Calculated properties

| Crystal | System | Theory | WBI(Ta–N_leaving) | Central Ta atomic charge (IAO) [e] | q_IAO(leaving N) [e] |
|---|---|---|---|---|---|
| first intermediate in the aqueous cleavage of the Ta-N bond of TaO(OH)2-NHTaO(OH)2 (a cluster model of the oxidised surface of a nitride of Ta) by H3PO4 | 3 further explicit waters, etchant at 1 mol/L, a path on which the metal first binds the new group; at this point: with the bond whole and a new group other than water on the metal | ωB97M-V/SMD//B3LYP-D4 | 0.50 | 1.98 | -0.95 |